Relaxed structures from a DFT study of these cases:
- a C dangling bond (backed by three C, a C on a Si site of the top layer) with added O near the interface of SiO2 on the polar faces of 4H-SiC (model 4)
- a C dangling bond (backed by three C, a C on a Si site of the top layer) near the interface of SiO2 on the polar faces of 4H-SiC (model 4)

They can include metastable forms and reference structures, such as a clean host or a free molecule. Learned potentials proposed many of the starting structures, and made any amorphous part.

A periodic cell (C92H7O63Si118, charge +2, net moment 1 μB), relaxed in r2SCAN:
280
Lattice="11.0972 0 0 -0.4268 11.089 0 -0.2095 -0.4619 25.8273" pbc="T T T"
C 8.878 4.118 0.644
C 10.212 9.207 0.552
C 1.641 0.388 0.707
C 9.733 1.121 0.714
C 6.708 1.916 0.69
C 0.755 3.325 0.708
C 7.173 9.957 0.668
C 4.179 10.663 0.74
C 3.762 2.572 0.825
C 5.917 4.707 0.8
C 2.942 5.53 0.775
C -0.05 6.274 0.757
C 8.04 7.03 0.786
C 5.064 7.732 0.824
C 2.184 8.558 0.754
Si 6.308 0.157 1.256
Si 0.344 1.608 1.341
Si 8.444 2.374 1.296
Si 10.585 4.566 1.339
Si 1.67 6.788 1.301
Si 9.763 7.522 1.307
Si 0.793 9.75 1.31
Si 8.917 10.46 1.254
Si 3.34 0.841 1.374
Si 2.467 3.815 1.352
Si 7.623 5.306 1.37
Si 4.635 6.008 1.364
Si 6.762 8.239 1.38
Si 5.434 3.053 1.515
Si 3.838 8.977 1.516
C 6.346 0.127 3.195
C 0.359 1.595 3.233
C 8.466 2.347 3.211
C 10.597 4.554 3.235
C 1.657 6.788 3.217
C 9.759 7.52 3.216
C 0.791 9.722 3.213
C 8.907 10.459 3.179
C 3.351 0.844 3.265
C 5.471 3.058 3.349
C 2.485 3.81 3.254
C 7.617 5.293 3.261
C 4.65 6.015 3.264
C 6.77 8.255 3.264
C 3.805 8.985 3.349
Si 9.746 1.099 3.84
Si -0.057 6.285 3.849
Si 10.18 9.232 3.849
Si 1.64 0.358 3.868
Si 6.778 1.83 3.886
Si 3.756 2.57 3.914
Si 0.779 3.319 3.87
Si 8.9 4.057 3.873
Si 5.922 4.793 3.915
Si 2.929 5.536 3.867
Si 8.058 7.019 3.875
Si 5.083 7.737 3.919
Si 2.073 8.492 3.888
Si 7.199 9.981 3.851
Si 4.227 10.723 3.899
C 9.742 1.101 5.74
C -0.065 6.282 5.743
C 10.175 9.24 5.741
C 1.639 0.363 5.757
C 6.771 1.837 5.776
C 3.768 2.577 5.789
C 0.779 3.318 5.757
C 8.896 4.056 5.761
C 5.918 4.799 5.789
C 2.923 5.541 5.755
C 8.047 7.019 5.764
C 5.066 7.753 5.793
C 2.065 8.499 5.769
C 7.191 9.984 5.75
C 4.216 10.724 5.781
Si 8.046 0.608 6.405
Si 5.065 1.35 6.419
Si 2.06 2.092 6.397
Si 10.172 2.821 6.393
Si 7.199 3.562 6.413
Si 4.204 4.305 6.398
Si 1.213 5.045 6.378
Si 9.328 5.782 6.388
Si 6.342 6.522 6.416
Si 3.351 7.261 6.4
Si 0.356 8.006 6.388
Si 8.468 8.749 6.386
Si 5.492 9.486 6.414
Si 2.502 10.225 6.396
Si 10.598 10.964 6.379
C 11.023 -0.117 8.271
C 8.039 0.611 8.304
C 5.064 1.347 8.318
C 2.065 2.102 8.288
C 10.169 2.819 8.296
C 7.198 3.565 8.312
C 4.208 4.302 8.283
C 1.213 5.044 8.267
C 9.321 5.783 8.281
C 6.327 6.524 8.302
C 3.348 7.259 8.292
C 0.354 8.009 8.284
C 8.46 8.752 8.279
C 5.484 9.488 8.319
C 2.5 10.227 8.29
Si 1.636 0.376 8.883
Si 9.738 1.094 8.932
Si 6.771 1.846 8.949
Si 3.781 2.584 8.904
Si 0.773 3.331 8.906
Si 8.907 4.063 8.934
Si 5.91 4.795 8.921
Si 2.922 5.524 8.893
Si -0.066 6.272 8.892
Si 8.034 7.022 8.896
Si 5.048 7.762 8.934
Si 2.07 8.496 8.904
Si 10.165 9.252 8.894
Si 7.193 9.982 8.945
Si 4.2 10.713 8.948
C 1.63 0.384 10.755
C 9.726 1.087 10.836
C 3.782 2.577 10.8
C 0.763 3.332 10.804
C 8.914 4.069 10.839
C 5.908 4.791 10.812
C 2.926 5.502 10.777
C -0.057 6.272 10.769
C 8.03 7.026 10.762
C 5.041 7.765 10.831
C 2.071 8.49 10.785
C 10.167 9.258 10.772
C 7.187 9.987 10.85
C 6.773 1.852 10.854
C 4.191 10.714 10.877
Si 9.754 7.518 11.335
Si 3.313 0.873 11.396
Si 0.334 1.597 11.401
Si 2.476 3.774 11.382
Si 7.62 5.307 11.417
Si 4.621 6.027 11.419
Si 1.657 6.747 11.38
Si 6.763 8.258 11.445
Si 0.789 9.741 11.358
Si 6.342 0.134 11.503
Si 8.488 2.351 11.494
Si 5.483 3.073 11.463
Si 10.611 4.589 11.494
Si 3.746 8.977 11.505
Si 8.895 10.445 11.521
C 1.719 6.676 13.227
C 9.771 7.519 13.151
C 0.827 9.771 13.199
C 0.32 1.591 13.258
C 2.538 3.606 13.318
C 7.637 5.333 13.291
C 4.614 6.024 13.292
C 6.774 8.253 13.336
C 6.34 0.16 13.405
C 3.278 1.02 13.358
C 8.536 2.37 13.414
C 5.639 3.123 13.425
C 10.647 4.62 13.503
C 3.729 9.002 13.479
C 8.905 10.41 13.55
C 3.404 2.454 13.689
Si 8.129 7.053 13.837
Si 1.562 0.366 13.869
Si 5.942 4.895 13.932
Si 2.957 5.435 13.916
Si 9.777 1.091 14.014
Si 0.759 3.259 13.974
Si 8.881 4.139 14.042
Si 0.013 6.484 13.959
Si 5.082 7.728 13.962
Si 1.904 8.42 13.958
Si 10.339 9.096 13.962
Si 4.187 10.785 14.019
Si 6.88 1.854 14.058
Si 7.12 9.943 14.087
O 4.485 2.759 14.384
C 0.379 8.019 15.174
O 8.441 7.009 15.447
O 1.457 0.418 15.51
O 5.746 4.974 15.544
O 2.833 5.369 15.53
O 10.039 1.188 15.644
O 0.846 2.998 15.604
O 5.348 7.54 15.575
O 4.225 10.698 15.648
O 7.027 1.91 15.674
O 8.604 4.383 15.655
O 6.739 9.876 15.704
Si 0.445 1.517 16.202
H 0.383 8.069 16.255
Si 8.464 5.78 16.518
Si 5.629 6.256 16.553
Si 5.432 10.227 16.649
Si 2.907 5.481 17.147
Si 6.75 1.859 17.27
O 7.066 6.088 17.339
O 9.806 5.755 17.396
O 1.454 6.104 17.526
O 4.306 6.27 17.487
O 6.241 0.375 17.597
O 5.552 2.895 17.563
O 0.565 1.448 17.778
O 4.864 9.19 17.773
O 3.202 4.101 17.93
O 8.036 2.03 18.246
Si -0.008 6.216 18.247
O -0.336 7.771 18.58
Si 4.493 3.427 18.661
O 10.502 10.387 19.166
Si 0.246 0.877 19.259
Si 4.581 9.607 19.333
O 3.931 -0.285 19.468
O 3.799 2.259 19.485
O 0.06 5.234 19.551
Si -0.009 8.955 19.636
O 5.41 4.313 19.684
O 10.135 1.791 19.844
Si 8.515 1.979 19.812
O 1.592 9.009 19.774
O 5.965 9.999 20.009
O 1.603 0.951 20.132
Si 3.221 0.961 20.199
O 2.255 6.465 20.238
O 4.04 8.352 20.209
O 7.936 3.386 20.418
Si 2.535 8.017 20.636
O 7.965 0.765 20.748
Si 1.094 5.444 20.761
Si 6.446 3.887 20.869
O 8.259 9.274 20.943
O 10.584 8.478 21.102
Si 7.073 10.347 21.088
O 1.827 4.147 21.407
O 5.814 2.591 21.599
O 8.57 6.744 21.724
O 3.654 1.071 21.769
Si 9.154 8.252 21.797
O 6.532 5.134 21.894
O 0.397 6.16 22.039
O 2.147 8.205 22.217
Si 4.578 2.155 22.519
O 6.552 10.073 22.607
Si 7.485 6.105 22.749
Si 2.459 4.366 22.902
O 3.8 3.505 22.967
Si 1.39 7.01 23.028
O 2.619 5.946 23.314
O 6.636 7.375 23.39
O 9.181 8.551 23.41
Si 6.248 8.942 23.725
O 5.203 1.53 23.893
O 8.234 5.182 23.901
O 4.642 9.024 23.96
O 2.968 -0.343 24.144
O 0.98 1.427 24.109
O 7.654 2.548 24.053
O 10.121 3.263 24.094
O 1.486 3.92 24.093
O -0.019 10.05 24.075
O 0.336 7.456 24.183
Si 10.376 8.667 24.502
Si 8.651 3.736 24.569
Si 1.467 0.001 24.669
Si 0.472 2.847 24.681
Si 6.269 2.272 24.853
Si 3.466 9.629 24.867
O 7.034 9.474 25.056
O 5.742 3.837 25.222
O 2.445 8.333 25.208
H 9.53 0.67 25.441
H 2.768 5.079 25.511
H -0.261 5.796 25.489
H 7.793 6.565 25.522
H 3.62 2.122 25.559
H 4.795 7.277 25.558

A periodic cell (C92H7O63Si118, charge +3), relaxed in r2SCAN:
280
Lattice="11.0972 0 0 -0.4268 11.089 0 -0.2095 -0.4619 25.8273" pbc="T T T"
C 8.885 4.121 0.636
C 10.22 9.21 0.551
C 1.65 0.39 0.704
C 9.742 1.124 0.71
C 6.714 1.918 0.683
C 0.761 3.327 0.708
C 2.196 8.559 0.746
C 7.183 9.955 0.655
C 4.189 10.665 0.735
C 3.769 2.574 0.821
C 5.926 4.705 0.791
C 2.952 5.531 0.772
C -0.042 6.275 0.753
C 8.05 7.031 0.779
C 5.072 7.731 0.82
Si 6.315 0.163 1.252
Si 0.352 1.611 1.339
Si 8.45 2.378 1.289
Si 2.471 3.817 1.349
Si 10.59 4.568 1.335
Si 1.676 6.791 1.297
Si 9.772 7.527 1.304
Si 0.798 9.756 1.308
Si 8.926 10.466 1.251
Si 3.346 0.845 1.371
Si 7.632 5.309 1.366
Si 4.642 6.01 1.363
Si 6.769 8.24 1.375
Si 5.44 3.052 1.512
Si 3.848 8.983 1.514
C 6.36 0.125 3.191
C 0.371 1.595 3.232
C 8.479 2.346 3.208
C 10.607 4.555 3.233
C 1.667 6.789 3.213
C 9.77 7.521 3.214
C 0.803 9.723 3.211
C 8.919 10.46 3.177
C 3.363 0.844 3.263
C 5.483 3.056 3.347
C 2.495 3.809 3.252
C 7.628 5.292 3.257
C 4.662 6.013 3.261
C 6.783 8.255 3.26
C 3.818 8.984 3.347
Si 9.761 1.099 3.843
Si -0.044 6.284 3.849
Si 1.653 0.358 3.869
Si 6.793 1.827 3.886
Si 3.769 2.568 3.915
Si 0.791 3.318 3.871
Si 8.913 4.053 3.872
Si 5.935 4.789 3.915
Si 2.941 5.534 3.866
Si 8.072 7.016 3.875
Si 5.098 7.734 3.917
Si 2.087 8.491 3.887
Si 10.194 9.231 3.85
Si 7.215 9.978 3.851
Si 4.241 10.722 3.898
C 9.759 1.102 5.744
C -0.054 6.284 5.742
C 10.19 9.243 5.743
C 7.209 9.981 5.749
C 1.653 0.365 5.758
C 6.786 1.834 5.776
C 3.78 2.577 5.789
C 0.79 3.32 5.758
C 8.908 4.054 5.76
C 5.929 4.796 5.788
C 2.934 5.542 5.753
C 8.06 7.018 5.763
C 5.081 7.751 5.788
C 2.079 8.502 5.766
C 4.233 10.723 5.779
Si 8.066 0.603 6.408
Si 5.078 1.35 6.422
Si 2.073 2.093 6.404
Si 10.188 2.82 6.402
Si 7.213 3.558 6.415
Si 4.215 4.304 6.401
Si 1.225 5.045 6.381
Si 9.341 5.778 6.389
Si 6.357 6.516 6.418
Si 3.366 7.263 6.4
Si 0.372 8.006 6.391
Si 8.488 8.743 6.391
Si 5.512 9.481 6.411
Si 2.517 10.227 6.397
Si -0.479 10.964 6.39
C -0.048 -0.115 8.287
C 8.064 0.603 8.305
C 5.076 1.349 8.321
C 2.074 2.108 8.294
C 10.185 2.822 8.306
C 7.209 3.559 8.312
C 4.214 4.304 8.284
C 1.222 5.049 8.266
C 9.332 5.778 8.279
C 6.34 6.515 8.303
C 3.361 7.266 8.287
C 0.37 8.011 8.283
C 8.485 8.742 8.285
C 5.51 9.48 8.309
C 2.519 10.234 8.288
Si 1.664 0.386 8.908
Si 9.761 1.097 8.95
Si 6.79 1.835 8.942
Si 3.783 2.59 8.915
Si 0.787 3.343 8.928
Si 8.914 4.061 8.944
Si 5.915 4.786 8.924
Si 2.928 5.536 8.895
Si -0.061 6.277 8.895
Si 8.047 7.012 8.905
Si 5.064 7.758 8.932
Si 2.083 8.508 8.904
Si 10.189 9.254 8.91
Si 7.219 9.972 8.944
Si 4.226 10.704 8.939
C 1.682 0.404 10.792
C 6.802 1.822 10.84
C 3.791 2.583 10.815
C 0.781 3.356 10.826
C 8.913 4.063 10.847
C 5.903 4.769 10.82
C 2.925 5.524 10.765
C -0.06 6.279 10.766
C 8.038 7.003 10.773
C 5.061 7.75 10.825
C 2.085 8.511 10.779
C 10.2 9.262 10.788
C 7.228 9.964 10.842
C 4.238 10.688 10.845
C 9.765 1.09 10.854
Si 3.405 0.856 11.41
Si 0.375 1.625 11.437
Si 5.503 3.027 11.421
Si 2.493 3.817 11.437
Si 7.602 5.284 11.442
Si 4.612 6.019 11.419
Si 1.649 6.777 11.363
Si 9.756 7.524 11.351
Si 6.78 8.241 11.448
Si 0.819 9.77 11.395
Si 6.382 0.094 11.486
Si 8.505 2.341 11.503
Si 10.6 4.605 11.51
Si 3.767 8.96 11.495
Si 8.926 10.445 11.532
C 1.642 6.799 13.196
C 9.73 7.544 13.164
C 0.863 9.87 13.241
C 0.374 1.654 13.292
C 7.518 5.262 13.319
C 4.568 6.002 13.286
C 6.78 8.224 13.333
C 6.402 0.075 13.382
C 3.529 0.965 13.371
C 8.51 2.349 13.422
C 5.408 2.897 13.388
C 2.357 3.922 13.367
C 10.552 4.67 13.504
C 3.749 8.941 13.464
C 8.935 10.417 13.55
C 4.09 2.301 13.697
Si 1.7 0.488 13.921
Si 2.855 5.632 13.922
Si 8.091 7.001 13.853
Si 9.815 1.093 14.03
Si 6.847 1.771 14.036
Si 0.684 3.368 14.017
Si 5.775 4.753 13.951
Si -0.032 6.528 13.968
Si 5.102 7.675 13.959
Si 1.886 8.482 13.972
Si 10.354 9.134 13.967
Si 4.282 10.657 13.994
Si 8.814 4.123 14.05
Si 7.175 9.897 14.092
O 3.262 3.121 14.309
C 0.369 8.051 15.186
O 2.778 5.581 15.536
O 8.437 6.949 15.453
O 1.567 0.569 15.553
O 6.966 1.88 15.649
O 0.738 3.102 15.643
O 5.612 4.87 15.565
O 5.377 7.471 15.563
O 4.292 10.628 15.623
O 10.08 1.158 15.656
O 8.561 4.326 15.668
O 6.792 9.825 15.706
Si 0.462 1.588 16.228
H 0.348 8.107 16.268
Si 8.441 5.722 16.528
Si 5.587 6.186 16.556
Si 5.481 10.172 16.653
Si 2.873 5.521 17.157
Si 6.738 1.827 17.261
O 7.027 6.001 17.319
O 9.777 5.71 17.41
O 4.288 6.28 17.516
O 6.288 0.326 17.59
O 5.509 2.821 17.555
O 1.418 6.101 17.578
O 0.563 1.491 17.803
O 3.193 4.095 17.849
O 4.876 9.158 17.774
O 8.029 2.039 18.219
Si -0.054 6.2 18.273
Si 4.452 3.407 18.629
O -0.399 7.756 18.587
O 10.487 10.384 19.137
Si 0.231 0.874 19.262
Si 4.571 9.59 19.329
O 3.934 -0.285 19.458
O 3.725 2.271 19.47
O 5.381 4.295 19.645
O 0.009 5.226 19.583
Si -0.032 8.952 19.618
O 1.573 8.985 19.734
O 10.112 1.778 19.85
Si 8.496 1.982 19.793
O 5.952 9.965 20.018
O 1.582 0.914 20.149
Si 3.201 0.951 20.191
O 2.226 6.447 20.249
O 4.014 8.336 20.195
O 7.915 3.392 20.388
Si 2.509 8.005 20.618
O 7.922 0.772 20.723
Si 6.425 3.893 20.834
Si 1.059 5.435 20.778
O 8.264 9.296 20.947
O -0.513 8.49 21.101
Si 7.061 10.351 21.081
O 1.795 4.139 21.423
O 5.8 2.604 21.584
O 8.564 6.755 21.711
O 3.651 1.071 21.758
Si 9.153 8.261 21.79
O 6.521 5.146 21.856
O 0.374 6.159 22.058
O 2.128 8.211 22.202
Si 4.569 2.161 22.504
O 6.551 10.081 22.608
Si 7.476 6.105 22.722
Si 2.453 4.372 22.903
O 3.792 3.507 22.965
Si 1.384 7.015 23.021
O 2.615 5.954 23.308
O 6.636 7.374 23.384
O 9.181 8.548 23.409
Si 6.253 8.94 23.712
O 5.2 1.538 23.882
O 8.222 5.178 23.88
O 7.66 2.543 24.049
O 4.648 9.02 23.964
O 2.972 -0.342 24.141
O 0.99 1.435 24.107
O 10.127 3.27 24.09
O 1.496 3.934 24.114
O -0.024 10.061 24.076
O 0.347 7.467 24.192
Si 10.379 8.671 24.493
Si 8.652 3.741 24.55
Si 1.471 0.007 24.66
Si 0.477 2.854 24.675
Si 6.271 2.271 24.838
Si 3.473 9.632 24.859
O 7.038 9.475 25.052
O 5.751 3.84 25.219
O 2.451 8.336 25.211
H 9.542 0.671 25.437
H 2.777 5.081 25.508
H -0.251 5.798 25.485
H 7.805 6.562 25.514
H 3.627 2.123 25.554
H 4.804 7.277 25.554

A periodic cell (C92H7O63Si118, net moment 1 μB), relaxed in r2SCAN:
280
Lattice="11.0972 0 0 -0.4268 11.089 0 -0.2095 -0.4619 25.8273" pbc="T T T"
C 8.886 4.117 0.645
C 10.214 9.211 0.559
C 1.647 0.39 0.714
C 9.739 1.119 0.722
C 6.713 1.912 0.688
C 0.762 3.325 0.716
C 7.178 9.958 0.689
C 4.182 10.662 0.745
C 3.77 2.57 0.833
C 5.923 4.711 0.813
C 2.948 5.53 0.782
C -0.042 6.275 0.765
C 8.048 7.027 0.792
C 5.073 7.732 0.83
C 2.185 8.557 0.768
Si 6.317 0.147 1.259
Si 0.353 1.604 1.348
Si 8.452 2.368 1.299
Si 10.594 4.565 1.344
Si 1.682 6.784 1.308
Si 9.771 7.516 1.312
Si 0.806 9.743 1.313
Si 8.921 10.455 1.262
Si 3.351 0.838 1.379
Si 2.48 3.813 1.359
Si 7.629 5.3 1.375
Si 4.646 6.002 1.366
Si 6.773 8.233 1.386
Si 5.447 3.052 1.519
Si 3.844 8.967 1.517
C 6.354 0.124 3.199
C 0.367 1.595 3.238
C 8.474 2.345 3.215
C 10.606 4.554 3.24
C 1.666 6.787 3.224
C 9.768 7.521 3.221
C 0.8 9.723 3.219
C 8.916 10.458 3.186
C 3.359 0.843 3.27
C 2.494 3.809 3.26
C 7.628 5.29 3.266
C 4.659 6.013 3.268
C 6.78 8.252 3.27
C 5.48 3.055 3.353
C 3.814 8.983 3.352
Si 9.754 1.101 3.843
Si 7.207 9.982 3.85
Si 1.646 0.36 3.871
Si 6.783 1.829 3.889
Si 3.763 2.57 3.916
Si 0.786 3.321 3.874
Si 8.907 4.058 3.876
Si 5.928 4.794 3.915
Si 2.936 5.538 3.869
Si -0.049 6.288 3.85
Si 8.066 7.021 3.876
Si 5.089 7.739 3.918
Si 2.08 8.495 3.886
Si 10.188 9.236 3.852
Si 4.234 10.724 3.899
C 9.757 1.1 5.745
C -0.054 6.281 5.745
C 10.188 9.24 5.746
C 7.207 9.98 5.75
C 1.651 0.364 5.761
C 6.784 1.832 5.78
C 3.779 2.575 5.791
C 0.79 3.318 5.761
C 8.909 4.052 5.765
C 5.928 4.795 5.791
C 2.934 5.539 5.758
C 8.06 7.016 5.764
C 5.079 7.749 5.79
C 2.077 8.5 5.768
C 4.229 10.722 5.782
Si 8.062 0.604 6.406
Si 5.073 1.35 6.423
Si 2.071 2.094 6.405
Si 10.185 2.821 6.401
Si 7.209 3.559 6.413
Si 4.212 4.304 6.401
Si 1.223 5.045 6.381
Si 9.337 5.779 6.388
Si 6.353 6.519 6.413
Si 3.362 7.263 6.397
Si 0.368 8.007 6.388
Si 8.483 8.745 6.387
Si 5.507 9.482 6.408
Si 2.513 10.227 6.396
Si 10.613 10.964 6.386
C -0.051 -0.117 8.282
C 8.063 0.603 8.304
C 5.075 1.348 8.323
C 2.076 2.106 8.296
C 10.186 2.82 8.307
C 7.209 3.558 8.311
C 4.215 4.3 8.285
C 1.222 5.046 8.267
C 9.331 5.777 8.28
C 6.341 6.516 8.297
C 3.36 7.263 8.286
C 0.369 8.009 8.282
C 8.483 8.742 8.283
C 5.508 9.48 8.307
C 2.517 10.231 8.286
Si 1.662 0.381 8.903
Si 9.762 1.093 8.944
Si 6.789 1.833 8.944
Si 3.786 2.585 8.928
Si 0.791 3.337 8.927
Si 8.915 4.057 8.938
Si 5.918 4.786 8.918
Si 2.931 5.529 8.893
Si -0.058 6.272 8.889
Si 8.047 7.01 8.898
Si 5.065 7.755 8.925
Si 2.085 8.504 8.898
Si 10.188 9.251 8.901
Si 7.217 9.971 8.939
Si 4.225 10.703 8.94
C 1.674 0.399 10.775
C 6.799 1.825 10.836
C 3.792 2.58 10.826
C 0.785 3.352 10.826
C 8.914 4.062 10.842
C 5.907 4.775 10.802
C 2.927 5.519 10.763
C -0.059 6.277 10.761
C 8.038 7.005 10.768
C 5.061 7.75 10.82
C 2.084 8.508 10.773
C 10.197 9.259 10.782
C 7.223 9.967 10.841
C 4.234 10.688 10.841
C 9.764 1.089 10.852
Si 9.758 7.52 11.338
Si 3.393 0.852 11.437
Si 0.38 1.617 11.43
Si 5.505 3.039 11.449
Si 7.601 5.282 11.429
Si 4.619 6.013 11.409
Si 1.654 6.771 11.352
Si 6.78 8.241 11.437
Si 0.819 9.77 11.381
Si 6.373 0.1 11.486
Si 8.502 2.337 11.495
Si 2.502 3.807 11.453
Si 10.605 4.598 11.498
Si 3.769 8.961 11.485
Si 8.925 10.443 11.519
C 1.645 6.796 13.185
C 9.733 7.541 13.155
C 0.859 9.863 13.229
C 0.382 1.645 13.29
C 7.525 5.265 13.312
C 4.577 5.993 13.281
C 6.78 8.225 13.328
C 6.392 0.082 13.39
C 3.515 0.923 13.358
C 8.52 2.344 13.419
C 5.444 2.914 13.372
C 2.372 3.911 13.373
C 10.555 4.666 13.495
C 3.754 8.928 13.459
C 8.935 10.414 13.544
C 4.122 2.262 13.793
Si 8.092 7.002 13.832
Si 1.726 0.48 13.905
Si 5.781 4.726 13.93
Si 2.858 5.616 13.898
Si -0.028 6.522 13.946
Si 5.098 7.669 13.94
Si 1.89 8.479 13.949
Si 10.354 9.134 13.948
Si 9.819 1.093 14.013
Si 6.832 1.803 14.024
Si 0.701 3.367 13.996
Si 8.82 4.121 14.028
Si 4.25 10.662 13.987
Si 7.167 9.908 14.076
O 3.238 3.124 14.338
C 0.37 8.047 15.171
O 8.436 6.958 15.442
O 1.561 0.557 15.548
O 2.784 5.609 15.525
O 10.074 1.148 15.649
O 0.722 3.103 15.636
O 5.626 4.872 15.556
O 5.377 7.478 15.556
O 4.284 10.591 15.627
O 6.991 1.871 15.652
O 8.578 4.331 15.66
O 6.804 9.824 15.707
Si 0.46 1.584 16.197
H 0.352 8.106 16.253
Si 8.447 5.727 16.504
Si 5.598 6.187 16.53
Si 5.485 10.162 16.634
Si 2.889 5.525 17.131
Si 6.743 1.813 17.245
O 7.037 6.006 17.31
O 9.777 5.726 17.41
O 4.305 6.274 17.511
O 6.274 0.319 17.586
O 5.532 2.823 17.568
O 1.434 6.1 17.582
O 0.558 1.493 17.785
O 3.203 4.101 17.841
O 4.897 9.154 17.784
O 8.029 2.009 18.226
Si -0.043 6.208 18.257
Si 4.464 3.417 18.618
O -0.381 7.766 18.583
O 10.492 10.391 19.137
Si 0.236 0.884 19.241
Si 4.579 9.605 19.324
O 3.934 -0.273 19.445
O 3.733 2.285 19.465
O 5.385 4.304 19.646
O 0.016 5.247 19.581
Si -0.029 8.958 19.618
O 1.575 9.002 19.748
O 10.119 1.782 19.844
Si 8.499 1.972 19.792
O 5.946 9.996 20.035
O 1.588 0.928 20.132
Si 3.208 0.964 20.182
O 2.237 6.465 20.249
O 4.017 8.359 20.202
O 7.915 3.384 20.382
Si 2.515 8.021 20.629
O 7.948 0.766 20.742
Si 6.428 3.895 20.834
Si 1.066 5.457 20.777
O 8.253 9.279 20.944
O 10.577 8.498 21.095
Si 7.064 10.349 21.1
O 1.793 4.154 21.416
O 5.797 2.607 21.578
O 3.657 1.077 21.748
O 8.575 6.751 21.722
Si 9.154 8.261 21.802
O 6.533 5.149 21.851
O 0.383 6.181 22.055
O 2.133 8.219 22.209
Si 4.573 2.163 22.511
O 6.561 10.079 22.621
Si 7.483 6.103 22.738
O 3.784 3.51 22.949
Si 2.442 4.373 22.906
Si 1.388 7.029 23.04
O 2.614 5.956 23.303
O 6.633 7.375 23.37
O 9.188 8.56 23.41
Si 6.25 8.943 23.739
O 5.207 1.544 23.879
O 8.227 5.168 23.88
O 4.643 9.032 23.954
O 2.97 -0.346 24.146
O 0.999 1.435 24.113
O 7.656 2.543 24.051
O 10.124 3.257 24.095
O 1.477 3.932 24.099
O -0.023 10.064 24.08
O 0.334 7.473 24.19
Si 10.373 8.682 24.521
Si 8.652 3.73 24.576
Si 1.474 0.005 24.684
Si 0.474 2.848 24.697
Si 6.272 2.274 24.861
Si 3.469 9.625 24.88
O 7.045 9.451 25.061
O 5.743 3.834 25.221
O 2.459 8.326 25.206
H 9.537 0.666 25.449
H 2.775 5.077 25.519
H -0.254 5.796 25.497
H 7.798 6.565 25.528
H 3.625 2.12 25.566
H 4.805 7.276 25.564
